Simulation summary

With TASK, we obtain for interstitial carbon near the interfaces of SiO2 on the polar basal faces of 4H-SiC (0.7 Å into the 4H-SiC from interface 2, the C face, (000-1), of 4H-SiC against SiO2, bonded to 1 C + 3 Si at charge +2, bonded to 1 C + 1 H + 2 Si at charge -2) (remark: one site in one model; one charge is only metastable; the defect moves or rebonds away from this site; its depth differs with its charge; the same calculation in HSE06 missed its lab check) a position of the -1/-2 charge transition level relative to the valence-band maximum of 4H-SiC of 3.37 eV.